Computed values

r2SCAN+DMFT at 600 K gives kagome iron monostannide (double counting: following, bands: r2scan, kelvin: 600) a magnetic-ion contribution to the states at the poorer edge of the DMFT gap (0 if there is no gap or a wide band sets it) of 0.00 %.

DFT (r2SCAN) predicts that the strontium niobium oxide Sr2Nb5O9 (space group P4/mmm, No. 123) has a theoretical density of 6.27 g/cm^3, an energy above the lowest-energy combination of other phases of 17 meV atom⁻¹, a cohesion energy of 6.60 eV/atom and an electronic density of states at the Fermi level N(EF) of 0.15 per eV per atom.

DFT (r2SCAN) predicts that the Y-Fe-Co compound Y2FeCo2 (space group Immm, No. 71) has an average volume per atom of 18.1 Å³/atom.

G0W0 with spin-orbit coupling predicts that BiSb3S6 (space group P21/m) has a computed band gap of 1.65 eV.

DFT (r2SCAN) predicts that stillwellite-type calcium borophosphate has an incompressibility of 107 GPa.

DFT (r2SCAN) gives the tungsten arsenide W2As3 (space group C2/m, No. 12) a theoretical density of 11.26 g/cm^3, an energy above the lowest-energy combination of other phases of -40 meV atom⁻¹, a cohesion energy of 5.01 eV/atom and an electronic density of states at the Fermi level N(EF) of 0.33 per eV per atom.

DFT (r2SCAN) gives the Zr-Ir compound ZrIr (space group Cmcm, No. 63) an energy liberated on incorporation of H2 of 0.60 eV per molecule and a first-step gravimetric H2 capacity of 0.36 %.

DFT (r2SCAN) predicts that calcium nitride fluoride (space group R-3m, No. 166) has a formation energy of -2.26 eV/atom.

DFT (r2SCAN) gives the barium rhodium germanide Ba2RhGe (space group R3m, No. 160) (remark: the magnetic order is undecided) a net spin moment of 0.15 Bohr magnetons per atom.

r2SCAN+rVV10 predicts that the (331) half-Heusler ZrCoBi surface (no spin) (remark: may be polar) has a specific surface energy of 1.98 J m-2.

DFT (r2SCAN) predicts that the barium iridium nitride Ba2IrN2 (space group I4/mmm, No. 139) has a modulus of elasticity in shear of 29 GPa and an E of 76 GPa.

DFT (r2SCAN) gives Hf2(CN2)N2 (space group P-3m1, No. 164) a theoretical density of 8.22 g/cm^3, an energy above the lowest-energy combination of other phases of -38 meV atom⁻¹ and a cohesion energy of 6.96 eV/atom.